First-principles data

| Crystal | Space group | Method | Remark | Energy of mixing ΔE_mix (reference states: Sn₂Si₃CGe₄ and Pb₂Si₃CGe₄, both in space group Cm) [meV per atom] |
|---|---|---|---|---|
| PbSnSi₃CGe₄ | Cm, monoclinic | RPBE | doubtful: it includes the strain energy of another functional's geometry | 26.89 |